Simulation summary

Compound  Space group  System  Theory  Wavenumber of the lowest-lying optical phonon at the Brillouin zone centre (negative if imaginary) [cm^-1]
wurtzite Si0.5Ge0.5  P6_3mc  under 2 GPa pressure  WC  61.68